First-principles data

Calculations on Pb4SSe2Te (space group #160) ((11-20)-plane biaxial strain: +1.5%) with GGA-PBEsol yield an energy relative to the unstrained cell of 3.826 meV/atom and a mean in-plane stress, positive in tension of 1.382 GPa.
With GGA-PBEsol, we obtain for zinc-blende AlAs (space group F-43m) (-2% biaxial strain in the (111) plane) an energy relative to the unstrained cell of 9.504 meV/atom and a mean in-plane stress, positive in tension of -3.358 GPa.
With MACE-MPA-0 (machine-learned potential), we obtain for Rh2PtNiAl4 (space group #166) (+4.5% [1-100]/[0001] shear strain) an energy relative to the unstrained cell of 3.961 meV/atom and a shear stress of 2.150 GPa.
With r2SCAN+SOC, we obtain for InBiO2 (space group #194) ((11-20)-plane biaxial strain: -2.4%) (remark: doubtful) an energy relative to the unstrained cell of 13.79 meV/atom.
With rVV10, we obtain for Ge2As2Te5 (space group #164) ((10-10)-plane biaxial strain: -2.4%) an energy relative to the unstrained cell of 8.690 meV/atom and a mean in-plane stress, positive in tension of -2.092 GPa.
Calculations on CsAgSnCl6 (space group #149) (+2.25% [11-20]/[1-100] shear strain) with LDA yield an energy relative to the unstrained cell of 0.165 meV/atom and a shear stress of 0.076 GPa.
Calculations on Sn5GeSi4C2 (space group #8) ((001)-plane biaxial strain: +1%) with HSEsol yield an energy relative to the unstrained cell of 2.701 meV/atom and a mean in-plane stress, positive in tension of 2.008 GPa.
Calculations on B19 MoIr (space group Pmma) (-1% biaxial strain in the (001) plane) with MACE-MPA-0 (machine-learned potential) yield an energy relative to the unstrained cell of 6.894 meV/atom and a mean in-plane stress, positive in tension of -7.596 GPa.